Within r2SCAN, the (001) surface of Li3Ta12O31 (lithium tantalum oxide) (space group Pm, No. 6) (top layer O, then Ta2O3 and, on the other side, top layer O, then LiTaO2 and O) is found to have a mean surface energy γ of 0.97 J/m² and an average isotropic surface stress (positive = tensile) of 3.1 N/m.
Within r2SCAN, the (0001) surface of SrMg2P2 (strontium magnesium phosphide) (space group P-3m1, No. 164) (top layer Mg, then P) is found to have a surface energy σ of 0.78 J/m².
The (11-1) surface of HfVF6 (hafnium vanadium fluoride) (space group C2/m, No. 12) (top layer half a plane of F, then F, HfVF2, F, 2 F and F) was studied in r2SCAN+U, where its μ_loc (topmost V atoms) equals 2.24 Bohr magnetons.
The (100) surface of BaNd2PtO5 (barium neodymium platinum oxide) (space group P4/mbm, No. 127) (top layer Nd, then 2 O, from the bulk band edges) was studied in r2SCAN (remark: The ionisation energy lies outside the usual range, so it may be wrong; 4f levels left out), where its ionisation energy equals 1.39 eV.
The (10-10) surface of BaMgNiF6 (barium magnesium nickel fluoride) (space group P-31c, No. 163) (top layer half a plane of Ba2F4, then MgNi) was studied in r2SCAN+U, where its μ_loc (topmost Ni atoms) equals 1.71 Bohr magnetons.
An electron trapped by its own lattice distortion in ternary skutterudite Rh2Ge3Se3 was studied in r2SCAN (remark: no self-trapped carrier was found), where its trapping energy E_trap equals 0.00 eV.
Within r2SCAN, a self-trapped electron in beta-Si3N4 (space group P63/m) (remark: the carrier may be free) is found to have a trapping energy E_trap of 0.28 eV, a trap level below the conduction band edge of 2.30 eV and a structural distortion energy ΔE_dist of 2.02 eV.
A random substitutional alloy of Zr2Si0.75Co0.25 (space group I4/mcm, No. 140) was studied in r2SCAN, where its mixing enthalpy ΔH_mix equals 37.5 meV atom⁻¹, its interaction parameter Ω equals 0.600 eV per shared site, its density equals 6.28 g/cm3 and its relative volume of mixing ΔV_mix/V_Vegard equals 0.1 %.
The (010) surface of C5H6O6U (space group P21/c, No. 14) (top layer H, then H, H, HC (out of H3C), O, O (out of CO), half a plane of C, half a plane of C, half a plane of C, C (out of CO), 2 H (out of H3C), 2 O and O, from the bulk band edges) was studied in r2SCAN+rVV10, where its CBM depth below vacuum equals 4.32 eV.
Within r2SCAN, the (0001) surface of intermetallic ErMn2 (space group P63/mmc, No. 194) (top layer half a plane of Mn, then Er) is found to have a workfunction of 2.94 eV.
Within r2SCAN with HSE06 band edges, Er_Sr in BaSr2O3 (barium strontium oxide) (space group Immm, No. 71) (optimal growth conditions for forming the defect) is found to have a formation energy at the VBM for charge state +1 of -2.99 eV and a formation energy at the VBM for charge state 0 of 0.93 eV.
Se_Zn in MgZnSe2 (magnesium zinc selenide) (space group Pmn21, No. 31) (optimal growth conditions for forming the defect) was studied in r2SCAN+rVV10 with HSE06 band edges, where its defect formation energy E^f for a mid-gap Fermi level equals 1.81 eV.
Within HSE06, Al migration by the interstitial mechanism in BAs (space group F-43m) (zinc-blende, charge +1) (remark: In r2SCAN a form with the displaced host atom further from the guest, or the host further rearranged, lies up to 0.7 eV below the lowest compact form) is found to have a barrier to long-range migration in three dimensions of 0.79 eV.
Co_Hf in hafnium pyrovanadate (space group Pa-3, No. 205) was studied in r2SCAN with HSE06 band edges (remark: further charges may be stable), where its E_ZPL (electron capture, initial charge +2) equals 3.53 eV, its structural relaxation energy after a defect of charge +2 captures an electron equals 0.32 eV, its emission maximum assuming radiative electron capture by a center of charge +2 equals 3.21 eV and its emission FWHM at 300 K for electron capture in charge state +2 equals 0.30 eV.
Within r2SCAN, the (10-10) surface of Ba4Nb3O12 (barium niobium oxide) (space group P63mc, No. 186) (top layer half a plane of O, then Ba3Nb2O3 and, on the other side, top layer half a plane of O, then Ba2Nb2O2) is found to have a mean surface energy γ of 0.72 J/m² and an average isotropic surface stress (positive = tensile) of -0.1 N/m.
N_Te in sulvanite-type copper vanadium telluride was studied in r2SCAN+rVV10 with HSE06 band edges, where its acceptor level (0/-1) above Ev equals 0.06 eV and its acceptor level (0/-1) below Ec equals 1.03 eV.